Calculations on the gas-phase ligand exchange Sn(N(CH3)2)4 + Si2H6 → SnH(N(CH3)2)3 + CH3N(CH3)SiH2SiH3 with r2SCAN-D4//ωB97X-D3(BJ) (remark: not checked against measurements) yield an enthalpy change of the reaction at 298 K of -37.3 kJ mol⁻¹. With ωB97M-V//ωB97X-D3(BJ), we obtain for the gas-phase ligand exchange WOF4 + SiH3N(CH3)2 → WO(N(CH3)2)F3 + SiH3F (remark: not checked against measurements) an enthalpy change of the reaction at 298 K of -49.6 kJ mol⁻¹, a Gibbs free energy of the products relative to the reactants at 100 °C and 1 bar of -48.2 kJ mol⁻¹, a Gibbs free energy of the products relative to the reactants at 200 °C and 1 bar of -47.1 kJ mol⁻¹, a Gibbs free energy of the products relative to the reactants at 300 °C and 1 bar of -45.9 kJ mol⁻¹ and a Gibbs free energy of the products relative to the reactants at 400 °C and 1 bar of -44.5 kJ mol⁻¹. With PW6B95-D3(BJ)//ωB97X-D3(BJ), we obtain for the gas-phase ligand exchange Ti(N(CH3)2)2Cl2 + AlH3 → TiH(N(CH3)2)2Cl + AlH2Cl (remark: not checked against measurements) an enthalpy change of the reaction at 298 K of 30.5 kJ mol⁻¹. With PBE0-D3(BJ)//ωB97X-D3(BJ), we obtain for the gas-phase ligand exchange Ni(CH2CHCH2)Cp + SiH2I2 → NiCpI + SiH2ICH2CHCH2 (remark: not checked against measurements) an enthalpy change of the reaction at 298 K of -28.3 kJ mol⁻¹.